Q: What does r2SCAN give for Mg₅CaP₄ (P-3m1, No. 164)?
A: The ε_elec from r2SCAN is 7.42.

Q: What does r2SCAN give for KGeP (P63mc)?
A: The ρ is 3.13 g/cc and the energy above the convex hull of competing phases is 30 meV per atom.